{"formula": "a shorted capacitor of wurtzite AlN (0001) between SrO-ended SrVO3(001) electrodes", "case": "8 cation planes thick, cubic perovskite SrVO3 strained to fit the film, single domain", "xc": "PBEsol on r²SCAN+rVV10 geometries", "remark": "not checked against measurements; an electrode reconstructed; an interface reacted; sensitive to spin; a band edge is near the Fermi level in r2SCAN+rVV10, so carriers may spill into the film", "internal electric field along the film normal (positive along the polarization) [MV/cm]": -23.4}
{"formula": "wurtzite AlN(0001) film sandwiched between N-terminated NbN(111) electrodes under short-circuit conditions", "case": "8 cation planes thick, rock-salt NbN strained to fit the film, abrupt single-domain model", "xc": "RPBE on r²SCAN+rVV10 geometries", "remark": "not checked against measurements; an electrode reconstructed", "internal electric field along the film normal (positive along the polarization) [MV/cm]": -5.0}
{"formula": "wurtzite Al0.75Y0.25N(0001) film sandwiched between Nb-terminated NbN(111) electrodes under short-circuit conditions", "case": "8 cation planes thick, ordered alloy with zigzag chains of the rarer cation, rock-salt NbN strained to fit the film, abrupt single-domain model", "xc": "r²SCAN+rVV10", "remark": "not checked against measurements; the electrode is strained by up to 7.4%; an electrode reconstructed", "internal electric field along the film normal (positive along the polarization) [MV/cm]": 1.7}
{"formula": "MFM capacitor at V = 0 (film: Pca21 Hf0.5Zr0.5O2 (001), both electrodes: VN (111) with V termination)", "case": "8 cation planes thick, ordered alloy, rock-salt VN strained to fit the film, abrupt single-domain model, polarization counted from cubic fluorite", "xc": "LDA on r²SCAN+rVV10 geometries", "remark": "not checked against measurements", "internal electric field along the film normal (positive along the polarization) [MV/cm]": 1.8}
{"formula": "a shorted capacitor of wurtzite GaN (0001) between N-ended NbN(111) electrodes", "case": "8 cation planes thick, rock-salt NbN strained to fit the film, abrupt single-domain model", "xc": "RPBE on r²SCAN+rVV10 geometries", "remark": "not checked against measurements", "internal electric field along the film normal (positive along the polarization) [MV/cm]": -2.0}
{"formula": "orthorhombic (Pca2_1) Hf0.5Zr0.5O2(111) ferroelectric capacitor with Ru(0001) electrodes at zero bias", "case": "6 cation planes thick, ordered alloy, hcp Ru strained to fit the film, abrupt single-domain model, polarization counted from cubic fluorite, with Si in place of all the outermost cations at its top interface, polarized away from the top interface", "xc": "RPBE on r²SCAN+rVV10 geometries", "remark": "not checked against measurements; the film became distorted at an interface", "internal electric field along the film normal (positive along the polarization) [MV/cm]": 1.8}
{"formula": "(0001)-oriented wurtzite-type AlN between Ru(0001) electrodes at zero bias", "case": "8 cation planes thick, hcp Ru strained to fit the film, abrupt single-domain model", "xc": "RPBE on r²SCAN+rVV10 geometries", "remark": "not checked against measurements; sensitive to the k-mesh", "internal electric field along the film normal (positive along the polarization) [MV/cm]": 1.0}
{"formula": "MFM capacitor at V = 0 (film: Pca21 HfO2 (001), both electrodes: TaC (111) with Ta termination)", "case": "8 cation planes thick, rock-salt TaC strained to fit the film, abrupt single-domain model, polarization counted from cubic fluorite", "xc": "TASK on r²SCAN+rVV10 geometries", "remark": "not checked against measurements", "internal electric field along the film normal (positive along the polarization) [MV/cm]": 3.7}
{"formula": "shorted BaTiO3 FeCAP (P4mm phase, (001) orientation) with RuO2-terminated SrRuO3(001) on both sides", "case": "17 cation planes thick, ending in BaO, cubic perovskite SrRuO3 strained to fit the film, abrupt single-domain model, with La in place of all the outermost cations at its top interface, polarized away from the top interface, reached by spontaneous reversal from the opposite polarity", "xc": "r²SCAN+rVV10", "remark": "not checked against measurements; sensitive to spin; a band edge is near the Fermi level in r2SCAN+rVV10, so carriers may spill into the film", "internal electric field along the film normal (positive along the polarization) [MV/cm]": -0.7}
{"formula": "orthorhombic (Pca2_1) Hf0.5Zr0.5O2(001) ferroelectric capacitor with Mo(110) electrodes at zero bias", "case": "8 cation planes thick, ordered alloy, bcc Mo strained to fit the film, abrupt single-domain model, polarization counted from cubic fluorite, with Ta in place of all the outermost cations and 1/2 O added for each outermost cation at its top interface, polarized toward the top interface", "xc": "r²SCAN+rVV10", "remark": "not checked against measurements", "internal electric field along the film normal (positive along the polarization) [MV/cm]": -2.3}
{"formula": "a shorted capacitor of polar (Pca21) Hf0.5Zr0.5O2 (001) between C-ended TaC(111) electrodes", "case": "8 cation planes thick, ordered alloy, rock-salt TaC strained to fit the film, single domain, polarization counted from cubic fluorite", "xc": "PBEsol on r²SCAN+rVV10 geometries", "remark": "not checked against measurements; an electrode reconstructed; an interface reacted", "internal electric field along the film normal (positive along the polarization) [MV/cm]": 1.0}
{"formula": "shorted KNbO3 FeCAP (P4mm phase, (001) orientation) with SrO-terminated SrMoO3(001) on both sides", "case": "17 cation planes thick, ending in NbO2, cubic perovskite SrMoO3 strained to fit the film, abrupt single-domain model", "xc": "PBEsol on r²SCAN+rVV10 geometries", "remark": "not checked against measurements; sensitive to the k-mesh; carriers spilled into the film in r2SCAN+rVV10, so barriers and fields reflect a pinned band edge, not the interface; rough, as the potential in the film isn't linear", "internal electric field along the film normal (positive along the polarization) [MV/cm]": 0.0}
{"formula": "wurtzite ZnO(0001) film sandwiched between Si-terminated NiSi2(111) electrodes under short-circuit conditions", "case": "8 cation planes thick, fluorite-type NiSi2 strained to fit the film, abrupt single-domain model", "xc": "PBEsol on r²SCAN+rVV10 geometries", "remark": "not checked against measurements; carriers spilled into the film in r2SCAN+rVV10, so barriers and fields reflect a pinned band edge, not the interface", "internal electric field along the film normal (positive along the polarization) [MV/cm]": 2.7}
{"formula": "a shorted capacitor of wurtzite AlN (0001) between Ag(110) electrodes", "case": "8 cation planes thick, fcc Ag strained to fit the film, abrupt single-domain model", "xc": "PBEsol on r²SCAN+rVV10 geometries", "remark": "not checked against measurements; the electrode is strained by up to 7.0%; an electrode reconstructed", "internal electric field along the film normal (positive along the polarization) [MV/cm]": -7.4}
{"formula": "orthorhombic (Pca2_1) Hf0.5Zr0.5O2(001) ferroelectric capacitor with W(110) electrodes at zero bias", "case": "8 cation planes thick, ordered alloy, bcc W strained to fit the film, abrupt single-domain model, polarization counted from cubic fluorite, with 1/2 N added for each outermost cation at its top interface, polarized away from the top interface", "xc": "r²SCAN+rVV10", "remark": "not checked against measurements", "internal electric field along the film normal (positive along the polarization) [MV/cm]": 0.6}
{"formula": "a shorted capacitor of tetragonal (P4mm) KNbO3 (001) between Ru-ended RuAl(001) electrodes", "case": "17 cation planes thick, ending in NbO2, CsCl-type RuAl strained to fit the film, abrupt single-domain model", "xc": "r²SCAN+rVV10", "remark": "not checked against measurements; the electrode is strained by up to 5.8%; sensitive to the k-mesh; carriers spilled into the film in r2SCAN+rVV10, so barriers and fields reflect a pinned band edge, not the interface", "internal electric field along the film normal (positive along the polarization) [MV/cm]": -2.8}
{"formula": "shorted capacitor of monoclinic (P21/c) Hf0.5Zr0.5O2 (001) between Si-ended CoSi2(001) electrodes", "case": "8 cation planes thick, ordered alloy, clamped to the polar phase's lattice, twofold axis a along the polar phase's long axis, fluorite-type CoSi2 strained to fit the film, abrupt single-domain model", "xc": "TASK on r²SCAN+rVV10 geometries", "remark": "not checked against measurements; the electrode is strained by up to 5.1%", "strength of the electric field in the film perpendicular to its plane [MV/cm]": 0.0}
{"formula": "MFM capacitor at V = 0 (film: Pca21 ZrO2 (001), both electrodes: MoN (0001) with N termination)", "case": "8 cation planes thick, NiAs-type MoN strained to fit the film, abrupt single-domain model, polarization counted from cubic fluorite", "xc": "LDA on r²SCAN+rVV10 geometries", "remark": "not checked against measurements; the electrode is strained by up to 7.6%; an electrode reconstructed", "internal electric field along the film normal (positive along the polarization) [MV/cm]": 7.7}
{"formula": "MFM capacitor at 0 V (ferroelectric: tetragonal P4mm PbTiO3 (001), both electrodes: Rh (001))", "case": "17 cation planes thick, ending in PbO, fcc Rh strained to fit the film, abrupt single-domain model", "xc": "RPBE on r²SCAN+rVV10 geometries", "remark": "not checked against measurements", "internal electric field along the film normal (positive along the polarization) [MV/cm]": -0.7}
{"formula": "short-circuited Pt(111)/wurtzite Al0.67Sc0.33N(0001)/Pt(111) capacitor", "case": "8 cation planes thick, ordered alloy with zigzag chains of the rarer cation, fcc Pt strained to fit the film, abrupt single-domain model, with Al in place of all the outermost cations at its top interface, polarized toward the top interface", "xc": "r²SCAN+rVV10", "remark": "not checked against measurements", "internal electric field along the film normal (positive along the polarization) [MV/cm]": 1.0}
{"formula": "CoSi2(110)/w-AlN(0001)/CoSi2(110) heterostructure under short-circuit boundary conditions", "case": "8 cation planes thick, fluorite-type CoSi2 strained to fit the film, abrupt single-domain model", "xc": "PBEsol on r²SCAN+rVV10 geometries", "remark": "not checked against measurements", "internal electric field along the film normal (positive along the polarization) [MV/cm]": 5.8}
{"formula": "a shorted capacitor of wurtzite Al0.67Sc0.33N (0001) between W-ended WN(0001) electrodes", "case": "8 cation planes thick, ordered alloy with zigzag chains of the rarer cation, NiAs-type WN strained to fit the film, abrupt single-domain model", "xc": "RPBE on r²SCAN+rVV10 geometries", "remark": "not checked against measurements", "internal electric field along the film normal (positive along the polarization) [MV/cm]": 5.0}
{"formula": "MFM capacitor at V = 0 (film: Pca21 Hf0.5Zr0.5O2 (001), both electrodes: TiN (111) with Ti termination)", "case": "8 cation planes thick, ordered alloy, rock-salt TiN strained to fit the film, abrupt single-domain model, polarization counted from cubic fluorite, with 1/6 O added for each outermost cation at its top interface, polarized away from the top interface", "xc": "TASK on r²SCAN+rVV10 geometries", "remark": "not checked against measurements; the film became distorted at an interface", "internal electric field along the film normal (positive along the polarization) [MV/cm]": -2.1}
{"formula": "shorted capacitor of monoclinic (P21/c) HfO2 (001) between Ti-ended TiN(111) electrodes", "case": "8 cation planes thick, clamped to the polar phase's lattice, twofold axis a along the polar phase's long axis, rock-salt TiN strained to fit the film, abrupt single-domain model", "xc": "r²SCAN+rVV10", "remark": "not checked against measurements", "strength of the electric field in the film perpendicular to its plane [MV/cm]": 0.1}
{"formula": "wurtzite AlN(0001) film sandwiched between O-terminated IrO2(101) electrodes under short-circuit conditions", "case": "8 cation planes thick, rutile IrO2 strained to fit the film, single domain", "xc": "PBEsol on r²SCAN+rVV10 geometries", "remark": "not checked against measurements; an electrode reconstructed; an interface reacted", "internal electric field along the film normal (positive along the polarization) [MV/cm]": -1.9}
{"formula": "orthorhombic (Pca2_1) HfO2(001) ferroelectric capacitor with Nb(110) electrodes at zero bias", "case": "8 cation planes thick, bcc Nb strained to fit the film, abrupt single-domain model, polarization counted from cubic fluorite", "xc": "PBEsol on r²SCAN+rVV10 geometries", "remark": "not checked against measurements", "internal electric field along the film normal (positive along the polarization) [MV/cm]": 1.2}
{"formula": "a shorted capacitor of polar (Pca21) Hf0.5Zr0.5O2 (001) between Pt(111) electrodes", "case": "8 cation planes thick, ordered alloy, fcc Pt strained to fit the film, abrupt single-domain model, polarization counted from cubic fluorite", "xc": "PBEsol on r²SCAN+rVV10 geometries", "remark": "not checked against measurements; the electrode is strained by up to 5.7%; an electrode reconstructed", "internal electric field along the film normal (positive along the polarization) [MV/cm]": 0.7}
{"formula": "a shorted capacitor of polar (Pca21) HfO2 (111) between N-ended MoN(0001) electrodes", "case": "6 cation planes thick, NiAs-type MoN strained to fit the film, abrupt single-domain model, polarization counted from cubic fluorite", "xc": "LDA on r²SCAN+rVV10 geometries", "remark": "not checked against measurements; the electrode is strained by up to 5.9%; an electrode reconstructed", "internal electric field along the film normal (positive along the polarization) [MV/cm]": -1.2}
{"formula": "short-circuited metal-insulator-metal stack of Mo(110), monoclinic P21/c ZrO2(001) and Mo(110)", "case": "8 cation planes thick, clamped to the polar phase's lattice, twofold axis a along the polar phase's long axis, bcc Mo strained to fit the film, abrupt single-domain model", "xc": "r²SCAN+rVV10", "remark": "not checked against measurements", "strength of the electric field in the film perpendicular to its plane [MV/cm]": 0.2}
{"formula": "MFM capacitor at 0 V (ferroelectric: tetragonal P4mm PbZr0.5Ti0.5O3 (001), both electrodes: Cu (001))", "case": "17 cation planes thick, ending in (Zr,Ti)O2, ordered alloy, fcc Cu strained to fit the film, abrupt single-domain model", "xc": "PBEsol on r²SCAN+rVV10 geometries", "remark": "not checked against measurements; a band edge may be pinned at the Fermi level", "internal electric field along the film normal (positive along the polarization) [MV/cm]": -3.0}
{"formula": "shorted PbZr0.5Ti0.5O3 FeCAP (P4mm phase, (001) orientation) with NbO2-terminated SrNbO3(001) on both sides", "case": "17 cation planes thick, ending in PbO, ordered alloy, cubic perovskite SrNbO3 strained to fit the film, abrupt single-domain model", "xc": "r²SCAN+rVV10", "remark": "not checked against measurements; sensitive to spin; carriers spilled into the film in r2SCAN+rVV10, so barriers and fields reflect a pinned band edge, not the interface", "internal electric field along the film normal (positive along the polarization) [MV/cm]": -1.4}
{"formula": "MFM capacitor at 0 V (ferroelectric: tetragonal P4mm KNbO3 (001), both electrodes: Ag (001))", "case": "16 cation planes thick, ending in NbO2 below and KO above, fcc Ag strained to fit the film, abrupt single-domain model, polarized toward the top interface, reached by spontaneous reversal from the opposite polarity", "xc": "TASK on r²SCAN+rVV10 geometries", "remark": "not checked against measurements; sensitive to the k-mesh; carriers spilled into the film in r2SCAN+rVV10, so barriers and fields reflect a pinned band edge, not the interface", "internal electric field along the film normal (positive along the polarization) [MV/cm]": 4.4}